Calculated properties

CsTaTe3 [Cmc2_1, #36] / r2SCAN / ratio of the density of states at the Fermi level to its mean on the emptier side: 0.46 / mean density of states on the emptier side: 0.56 per eV per atom